DFT results

H8 Li3 N4 Na1(001) in No. 82, outermost layer half a plane of Na, subsurface 2 H, from the bulk band edges by r2SCAN → CBM depth below vacuum 1.03 eV
Ni(H2PO4)2·2H2O in No. 14 by r2SCAN+U+rVV10 → area-normalized exfoliation energy 32.0 meV/Å^2, exfoliation energy per atom 64 meV atom⁻¹, interlayer binding energy without relaxation of the isolated layer 65.0 meV/Å^2, monolayer E_vac − E_VBM 6.63 eV
W(PO4)F in C2/c, (110) surface, ending in half a plane of W over F by r2SCAN+U → surface energy σ 0.88 J/m²
quadruple perovskite SrCu3Fe4O12(110) in No. 204, outermost layer 2 O, subsurface O and, on the other side, outermost layer 2 O, subsurface Cu2Fe2O2 by r2SCAN → averaged surface energy E_surf 0.98 J/m², isotropic part of the mean tensile surface stress 2.0 N/m
Zn(NO3)2·2H2O(001) in No. 14, outermost layer 2 O, subsurface N, from the bulk band edges by r2SCAN+rVV10 → IP 8.68 eV
In1 Na2(001) in No. 20, outermost layer Na, subsurface Na, Na and In and, on the other side, outermost layer Na, subsurface Na and In by r2SCAN → averaged surface energy E_surf 0.39 J/m², isotropic part of the mean tensile surface stress 0.4 N/m
C1 Ho2 N6 Si4 in No. 14, carbon-on-silicon antisite defect, Wyckoff 4e, fractional coordinates (0.5, 0.52, 0.25), defect formation energy minimized over allowed chemical potentials by r2SCAN with HSE06 band edges → formation energy (charge +2, Fermi level at VBM) 1.88 eV, formation energy (charge +1, Fermi level at VBM) 2.96 eV, formation energy (charge 0, Fermi level at VBM) 3.71 eV, formation energy (charge -1, Fermi level at VBM) 7.76 eV, formation energy (charge -2, Fermi level at VBM) 11.33 eV
B6 Ta5 in No. 65 by r2SCAN → E_f -0.85 eV/atom